Computed values

aqueous cleavage of the Si-O bond of Si(SiH3)3-OH (a cluster model of silicon) by HF2⁻, 3 further explicit waters, etchant at 1 mol/L, an alternative to the lowest path found, direct path with no adduct by ωB97M-V/SMD//B3LYP-D4 (remark: this method missed its lab check) -> Gibbs energy of activation at 25 °C taken as the largest increase from the reactants or any preceding minimum 58.4 kJ/mol
the aqueous cleavage of the Si-Si bond of Si(OH)3-SiH2OH (a cluster model of silicon) by F⁻, 3 further explicit waters, etchant at 1 mol/L, associative path by r²SCAN-D4/SMD//B3LYP-D4 (remark: this method missed its lab check; a lower path may exist) -> Gibbs energy of activation at 25 °C taken as the largest increase from the reactants or any preceding minimum 60.1 kJ/mol, log10 of the Eyring rate constant per bond (s⁻¹) at 25 °C and 1 M etchant 2.3
aqueous cleavage of the In-O bond of In(OH)2(H2O)-OZn(OH)(H2O)2 (a cluster model of an oxide of In, Ga, Zn or Sn, such as IGZO or ITO) by oxalic acid, 3 further explicit waters, etchant at 1 mol/L, an alternative to the lowest path found, a path on which the metal first binds the new group by LC-ωPBE-D3(BJ)/SMD//B3LYP-D4 (remark: this method missed its lab check; the metal has fewer neighbors than in many solids, so may react far more easily than its film; the metal may hold too few waters; ωB97M-V's barriers on metals are below measured ones; forms with a further bridge, which can be much lower, were left out) -> Gibbs energy of activation at 25 °C taken as the largest increase from the reactants or any preceding minimum 43.2 kJ/mol
the aqueous cleavage of the Si-C bond of Si(OH)3-CH=CH2 (a cluster model of a low-k film, as made or after a plasma) by water, 3 further explicit waters, in pure water, direct path with no adduct by DLPNO-CCSD(T)/CBS//B3LYP-D4 plus ωB97M-V/SMD solvation (remark: this method missed its lab check; a lower path may exist) -> Gibbs energy of activation at 25 °C taken as the largest increase from the reactants or any preceding minimum 178.8 kJ/mol, common logarithm of the transition-state theory (TST) rate per bond per second in pure water at 25 °C -18.5
aqueous-phase Si–N bond scission by F⁻/NH₄⁺ in the SiN_x model cluster Si(NH₂)₂F-NHSiH₃, 3 further explicit waters, etchant at 1 mol/L, its parts already together, associative path by ωB97M-V/SMD//B3LYP-D4 (remark: this method missed its lab check; probably overstates the barrier, as another protonated group would leave first; ωB97M-V's Si-N barriers are far below those from measured etch rates) -> ΔG‡ at 25 °C (maximum rise in G from the reactants or any prior on- or off-path minimum) 41.0 kJ/mol, log10 of the Eyring rate constant per bond (s⁻¹) at 25 °C and 1 M preassociated etchant 5.6
H₂PO₄⁻-promoted Si–O bond hydrolysis of the SiO₂ cluster model Si(OH)₂F-OSi(OH)₃ in water, 3 further explicit waters, etchant at 1 mol/L, an alternative to the lowest path found, associative path by LC-ωPBE-D3(BJ)/SMD//B3LYP-D4 (remark: this method missed its lab check) -> Gibbs energy of activation at 25 °C taken as the largest increase from the reactants or any preceding minimum 61.2 kJ/mol
the aqueous cleavage of the Si-O bond of Si(OH)2F-OSi(OH)3 (a cluster model of SiO2) by NH2O⁻, 3 further explicit waters, etchant at 1 mol/L, associative path by ωB97M-V/C-PCM//B3LYP-D4 (remark: this method missed its lab check) -> Gibbs energy of activation at 25 °C taken as the largest increase from the reactants or any preceding minimum 56.3 kJ/mol, log10 of the Eyring rate constant per bond (s⁻¹) at 25 °C and 1 M etchant 2.9
Ga–O bond cleavage in Ga(OH)F(H₂O)-OGa(OH)₂(H₂O) (a cluster model of Ga₂O₃) by H₂O₂ in aqueous solution with the reagent's O–O bond left intact, 3 further explicit waters, etchant at 1 mol/L, a path on which the metal first binds the new group by ωB97M-V/SMD//B3LYP-D4 (remark: this method missed its lab check; the metal has fewer neighbors than in many solids, so may react far more easily than its film; the metal may hold too few waters; ωB97M-V's barriers on metals are below measured ones; forms with a further bridge, which can be much lower, were left out) -> Gibbs energy of activation at 25 °C taken as the largest increase from the reactants or any preceding minimum 48.0 kJ/mol, log10 of the Eyring rate constant per bond (s⁻¹) at 25 °C and 1 M etchant 4.4
aqueous W-O scission with H₂SO₄ as the etching species (WO₂(OH)-OWO₂OH cluster for WO₃), 3 further explicit waters, etchant at 1 mol/L, its parts already together, a path on which the metal first binds the new group by LC-ωPBE-D3(BJ)/SMD//B3LYP-D4 (remark: this method missed its lab check; a lower path may exist; the metal has fewer neighbors than in many solids, so may react far more easily than its film; the metal may hold too few waters; ωB97M-V's barriers on metals are below measured ones; forms with a further bridge, which can be much lower, were left out) -> Gibbs energy of activation at 25 °C taken as the largest increase from the reactants or any preceding minimum 49.9 kJ/mol, log10 of the Eyring rate constant per bond (s⁻¹) at 25 °C and 1 M preassociated etchant 4.1
the aqueous oxidation of the Ge-Sn bond of GeF3-SnH3 (a cluster model of GeSn) by peracetic acid, 3 further explicit waters, etchant at 1 mol/L, an alternative to the lowest path found, multistep oxidation by LC-ωPBE-D3(BJ)/SMD//B3LYP-D4 (remark: this method missed its lab check; rough, as a constrained structure stands in for a saddle) -> Gibbs energy of activation at 25 °C taken as the largest increase from the reactants or any preceding minimum 113.2 kJ/mol
GeH(GeH₃)(OH)-H oxidation at the Ge-H bond (Ge cluster model, oxidant: AcOOH, solvent: water), 3 further explicit waters, etchant at 1 mol/L, one-step oxidation by ωB97M-V/SMD//B3LYP-D4 (remark: this method missed its lab check; B3LYP-D4 and ωB97M-V disagree, so the saddle may be misplaced; probably too high, as this functional overestimates saddles with a long O-O bond; ωB97M-V's barriers for Ge and SiGe are far above those from measured etch rates) -> Gibbs energy of activation at 25 °C taken as the largest increase from the reactants or any preceding minimum 124.2 kJ/mol, log10 of the Eyring rate constant per bond (s⁻¹) at 25 °C and 1 M etchant -9.0, log10 k_Eyring (second order, per bond, k in L mol⁻¹ s⁻¹, dilute limit, 25 °C) -9.0
aqueous cleavage of the Si-Si bond of SiH3-SiH3 (a cluster model of silicon) by F⁻ with NH4⁺, 3 further explicit waters, etchant at 1 mol/L, its parts already together, associative path by PBE0-D3(BJ)/SMD//B3LYP-D4 (remark: this method missed its lab check; rough, as its top isn't a saddle) -> Gibbs energy of activation at 25 °C taken as the largest increase from the reactants or any preceding minimum 103.1 kJ/mol, log10 of the Eyring rate constant per bond (s⁻¹) at 25 °C and 1 M preassociated etchant -5.3
Si–O bond cleavage in Si(OSiH₃)₂F-OSiH₃ (a cluster model of SiO₂) by H₂O₂ in aqueous solution with the reagent's O–O bond left intact, 3 further explicit waters, etchant at 1 mol/L, associative path by PBE0-D3(BJ)/SMD//B3LYP-D4 (remark: this method missed its lab check) -> Gibbs energy of activation at 25 °C taken as the largest increase from the reactants or any preceding minimum 85.3 kJ/mol, log10 of the Eyring rate constant per bond (s⁻¹) at 25 °C and 1 M etchant -2.1
aqueous-phase reaction of NH₂O⁻ with Si(OH)₃-SiH₃ (Si cluster model) that breaks the Si-Si bond, 3 further explicit waters, etchant at 1 mol/L, associative path by LC-ωPBE-D3(BJ)/SMD//B3LYP-D4 (remark: this method missed its lab check; B3LYP-D4 and ωB97M-V disagree, so the saddle may be misplaced) -> Gibbs energy of activation at 25 °C taken as the largest increase from the reactants or any preceding minimum 56.7 kJ/mol, log10 of the Eyring rate constant per bond (s⁻¹) at 25 °C and 1 M etchant 2.9
aqueous cleavage of the B-O bond of [B(OH)3-OSiH3]⁻ (a cluster model of borosilicate glass) by F⁻, 3 further explicit waters, etchant at 1 mol/L, dissociative path by PBE0-D3(BJ)/SMD//B3LYP-D4 (remark: this method missed its lab check; continuum solvation is poor at so high a charge) -> Gibbs energy of activation at 25 °C taken as the largest increase from the reactants or any preceding minimum 58.0 kJ/mol, log10 of the Eyring rate constant per bond (s⁻¹) at 25 °C and 1 M etchant 2.6
aqueous Ga-Sb scission with HCl as the etching species (Ga(OH)₂(H₂O)-SbH₂ cluster for GaSb), 3 further explicit waters, etchant at 1 mol/L, its parts already together, a path on which the metal first binds the new group by ωB97M-V/C-PCM//B3LYP-D4 (remark: this method missed its lab check; the metal has fewer neighbors than in many solids, so may react far more easily than its film; the metal may hold too few waters; ωB97M-V's barriers on metals are below measured ones) -> Gibbs energy of activation at 25 °C taken as the largest increase from the reactants or any preceding minimum 114.0 kJ/mol, log10 of the Eyring rate constant per bond (s⁻¹) at 25 °C and 1 M preassociated etchant -7.2
wet-etch step in which aqueous HF₂⁻ breaks the Si-O bond of the SiO₂ cluster model SiF₃-OSi(OSiH₃)₃, 3 further explicit waters, etchant at 1 mol/L, associative path by LC-ωPBE-D3(BJ)/SMD//B3LYP-D4 (remark: this method missed its lab check; rough, as its top isn't a saddle) -> Gibbs energy of activation at 25 °C taken as the largest increase from the reactants or any preceding minimum 30.6 kJ/mol, log10 of the Eyring rate constant per bond (s⁻¹) at 25 °C and 1 M etchant 7.4
aqueous Si–Si hydrolysis of the silicon model cluster SiH(SiH₃)₂–SiH₃, 3 further explicit waters, in pure water, direct path with no adduct by PBE0-D3(BJ)/SMD//B3LYP-D4 (remark: this method missed its lab check) -> Gibbs energy of activation at 25 °C taken as the largest increase from the reactants or any preceding minimum 137.1 kJ/mol, common logarithm of the transition-state theory (TST) rate per bond per second in pure water at 25 °C -11.2
aqueous-phase F⁻ attack that cleaves the Si–N bond of the SiN_x model cluster Si(OH)₃-NH₂, 3 further explicit waters, etchant at 1 mol/L, an alternative to the lowest path found, associative path by r²SCAN-D4/SMD//B3LYP-D4 (remark: this method missed its lab check; ωB97M-V's Si-N barriers are far below those from measured etch rates) -> Gibbs energy of activation at 25 °C taken as the largest increase from the reactants or any preceding minimum 50.8 kJ/mol
aqueous-phase Si–Br bond scission in SiH₃-Br by water (aided by HF), 3 further explicit waters, etchant at 1 mol/L, associative path by PBE0-D3(BJ)/SMD//B3LYP-D4 (remark: this method missed its lab check; rough, as its top isn't a saddle) -> ΔG‡ at 25 °C (maximum rise in G from the reactants or any prior on- or off-path minimum) 34.3 kJ/mol, log10 of the Eyring rate constant per bond (s⁻¹) at 25 °C and 1 M etchant 6.8
the aqueous cleavage of the Si-N bond of SiF3-N(SiH3)2 (a cluster model of silicon nitride) by H2PO4⁻, 3 further explicit waters, etchant at 1 mol/L, associative path by r²SCAN-D4/SMD//B3LYP-D4 (remark: this method missed its lab check; another path, with a much lower barrier, may be taken instead; ωB97M-V's Si-N barriers are far below those from measured etch rates) -> Gibbs energy of activation at 25 °C taken as the largest increase from the reactants or any preceding minimum 35.8 kJ/mol, log10 of the Eyring rate constant per bond (s⁻¹) at 25 °C and 1 M etchant 6.5
the aqueous cleavage of the Si-O bond of Si(NH2)3-OSiH3 (a cluster model of silicon oxynitride) by water (helped by H3PO4), 3 further explicit waters, etchant at 1 mol/L, associative path by ωB97M-V/SMD//B3LYP-D4 (remark: this method missed its lab check; probably overstates the barrier, as another protonated group would leave first) -> ΔG‡ at 25 °C (maximum rise in G from the reactants or any prior on- or off-path minimum) 100.2 kJ/mol, log10 of the Eyring rate constant per bond (s⁻¹) at 25 °C and 1 M etchant -4.8
neutral Ga–O bond hydrolysis in Ga(OH)F(H₂O)–OGa(OH)₂(H₂O) (Ga₂O₃ cluster model) in water, 3 further explicit waters, in pure water, hydrolysis by ωB97M-V/C-PCM//B3LYP-D4 (remark: this method missed its lab check; the metal has fewer neighbors than in many solids, so may react far more easily than its film; the metal may hold too few waters; ωB97M-V's barriers on metals are below measured ones; forms with a further bridge, which can be much lower, were left out) -> Gibbs energy of activation at 25 °C taken as the largest increase from the reactants or any preceding minimum 28.7 kJ/mol, common logarithm of the transition-state theory (TST) rate per bond per second in pure water at 25 °C 7.8
aqueous cleavage of the Si-O bond of Si(OH)2(O⁻)-OSiH3 (a cluster model of SiO2 in an alkali) by acid hydrolysis with H3O⁺, 3 further explicit waters, etchant at 1 mol/L, an alternative to the lowest path found, associative path by ωB97M-V/C-PCM//B3LYP-D4 (remark: this method missed its lab check) -> Gibbs energy of activation at 25 °C taken as the largest increase from the reactants or any preceding minimum 86.7 kJ/mol